Simulation summary

orthorhombic AgI2O8V (space group Pccn, #56) was studied in r2SCANh, where its unit-cell parameter a equals 10.660 Å, its lattice constant b equals 17.857 Å and its unit-cell edge length c equals 14.127 Å.
Within revTPSS, fluorite-type AuGa2 is found to have an isotropic shear modulus of 16.9 GPa, an effective isotropic Young modulus Y of 47.8 GPa, a polycrystalline Poisson's ratio ν of 0.411, an elastic stiffness constant C11 of 103 GPa, an elastic stiffness constant C12 of 82.8 GPa and an elastic stiffness constant C13 of 82.8 GPa.
Measurements on Si (Fd-3m) find a shear modulus of 64.1 GPa, a Young's modulus of 160 GPa (298 K), a Poisson's ratio of 0.279, a C11 of 166 GPa (single crystal, 300 K), a C12 of 63.9 GPa (diamond, 300 K) and a C13 of 67.4 GPa (single crystal, sample axes, axes 1 and 2 not cube axes, laser ultrasonics group velocity). Si was studied in AM05, where its isotropic shear modulus equals 62.1 GPa, its effective isotropic Young modulus Y equals 152 GPa, its polycrystalline Poisson's ratio ν equals 0.226, its elastic stiffness constant C11 equals 156 GPa, its elastic stiffness constant C12 equals 60.7 GPa and its elastic stiffness constant C13 equals 60.7 GPa.
When Eu3S4 (I-43d) is measured, a = 8.537 Å (Th3P4 type). cubic Eu3S4 (space group I-43d, #220) was studied in r2SCAN+D3, where its unit-cell parameter a equals 8.522 Å.
Measurements on CaMoO4 (I41/a) find a = 5.24, c = 11.46 Å (H0_4). scheelite-type CaMoO4 was studied in vdW-DF3-opt2, where its unit-cell parameter a equals 5.219 Å and its unit-cell edge length c equals 11.352 Å.
Within GGA-PBE, kyawthuite (BiO4Sb) (remark: of the electrons alone, at long wavelengths) is found to have an optical index n of 2.35 and a linear birefringence of 0.159.
rhombohedral Sm was studied in revPBE+D3 (remark: 4f moments left out), where its magnetic moment per atom equals 0.00 Bohr magnetons per atom.
In the lab, Br2Hg3Se2 (C2/m) shows a band gap of 2.22 eV (direct). Within r2SCANh, monoclinic Br2Hg3Se2 (space group C2/m, #12) (on the r2SCAN+rVV10 structure) is found to have a calculated minimum direct band gap of 2.46 eV.